Simulation summary

Formula  Symmetry  Functional  Theoretical direct gap Eg,dir [eV]
hexagonal LiSrAs  P63/mmc  PBEsol  1.206